Simulation summary

[r²SCAN] LaTiO3 (R-3c, #167), neutral O vacancy, 30-atom supercell, referenced to the pure elements: energy of formation = 6.06 eV
[PBEsol] SrRh4Si3 (P4/mmm, #123), neutral interstitial Sr, 32-atom supercell, referenced to the pure elements: energy of formation = 4.51 eV
[r2SCAN+D3(BJ)] chalcopyrite CuTlS2 (I-42d), neutral S vacancy, 32-atom cell, from the pure elements: energy of formation = 1.14 eV
[r2SCAN+D4+SOC] Tl2HgSe2 (P21/c, #14), neutral Se-on-Hg antisite, 30-atom supercell, referenced to the pure elements (remark: doubtful: it includes the strain energy of another functional's geometry): energy of formation = 1.52 eV
[TM] In6GaSb7 (P1, #1), neutral Li interstitial, 28-atom supercell, referenced to the pure elements (remark: doubtful: it includes the strain energy of another functional's geometry): energy of formation = -0.42 eV
[PET-OMat-S (machine-learned potential)] Rb2OsF6 (P-3m1, #164), neutral Rb vacancy, 27-atom supercell, referenced to the pure elements: energy of formation = 2.93 eV
[HSE06] MgZn5S5Se (P3m1), neutral S vacancy (site 3 of 5), 36-atom cell, from the pure elements (remark: doubtful: it includes the strain energy of another functional's geometry): energy of formation = 4.11 eV
[PET-OMAD-S (machine-learned potential)] La2Pd4Zn3In (P-4m2), neutral La-on-Pd antisite (site 2 of 3), 30-atom cell, from the pure elements (remark: doubtful: it relaxed to a cell whose proportions differ from the given one's by over 8%): energy of formation = 1.11 eV
[HSE06] CaMg2Ti2O7 (Imm2, #44), neutral Ti vacancy, 24-atom supercell, referenced to the pure elements (remark: doubtful: it includes the strain energy of another functional's geometry): energy of formation = 15.53 eV
[r2SCAN+SOC] La2Pd4GaAs3 (P-4m2, #115), neutral B interstitial, 30-atom supercell, referenced to the pure elements (remark: doubtful: it includes the strain energy of another functional's geometry): energy of formation = 2.28 eV
[r2SCAN+SOC] Zr4GaSnN2 (P-6m2), neutral Ga-on-Zr antisite (site 1 of 2), 32-atom cell, from the pure elements (remark: doubtful: it includes the strain energy of another functional's geometry): energy of formation = 3.72 eV
[r²SCAN] CaCu4In (F-43m, #216), neutral Ca vacancy, 24-atom supercell, referenced to the pure elements: energy of formation = 2.16 eV